Simulation summary

Crystal, Symmetry, Theory, Remark, Result
Y₂ScIn₃Se₆, C2/m, HSE, -, average volume per atom 27.7 A^3/atom
CuCo3Al2, P4/mmm, r²SCAN, doubtful, C11 112.1 GPa; C12 173.8 GPa; C13 150.2 GPa; C33 177.3 GPa; C44 150.8 GPa